First-principles data

Crystal	Space group	System	Method	Result
Ca2MgCu2	P-3m1	neutral Cu vacancy (V(Cu)), cell size N_atoms = 30	r2SCAN-L	N(E) within ~0.4 eV of EF 0.664 states/eV per atom
SrNi2Si2	I4/mmm	-	r2SCAN+rVV10	N(E) within ~0.4 eV of EF 0.579 states/eV per atom
Ag5Pb2O6	P-31m	Sb incorporated on the Pb sublattice (Sb(Pb)), substituted fraction x = 1/4	BLYP	N(E) within ~0.4 eV of EF 0.086 states/eV per atom
Ba5Ca	P4/mmm	neutral He interstitial, 24-atom cell	DFT (r2SCAN)	N(E) within ~0.4 eV of EF 1.393 states/eV per atom
CsCl-type CaPd	Pm-3m	-	r2SCAN+rVV10	N(E) within ~0.4 eV of EF 0.343 states/eV per atom
HfPtGe	P31m	Pd incorporated on the Pt sublattice (Pd(Pt)), substituted fraction x = 1/9	DFT (r2SCAN)	N(E) within ~0.4 eV of EF 0.355 states/eV per atom
Zr3AuN	Pm-3m	-	MS-PBEl	N(E) within ~0.4 eV of EF 0.643 states/eV per atom
ordered Hf0.5Zr0.5NbS4	C2/m	P incorporated on the S sublattice (P(S)) (site 1 of 4), substituted fraction x = 1/16	r2SCAN+rVV10	N(E) within ~0.4 eV of EF 0.341 states/eV per atom
YGaAl2	P4/mmm	Si incorporated on the Al sublattice (Si(Al)), substituted fraction x = 1/16	HSE12s	N(E) within ~0.4 eV of EF 0.311 states/eV per atom
Ta3WCo8	P3m1	neutral Ta vacancy (V(Ta)) (next to 12 Co, 3 Ta and 1 W), cell size N_atoms = 36	DFT (r2SCAN)	N(E) within ~0.4 eV of EF 1.063 states/eV per atom; spin polarisation of the electronic states near the Fermi level -26.04 %; total spin magnetic moment of the cell 37.04 μ_B; maximum local spin moment 1.687 μ_B
Ca2Pt3Cu	R-3m	-	optB88-vdW	N(E) within ~0.4 eV of EF 0.509 states/eV per atom
BaMgAu2Ga	I-4m2	neutral Au vacancy, 25-atom cell	r2SCAN+D3(BJ)	N(E) within ~0.4 eV of EF 0.511 states/eV per atom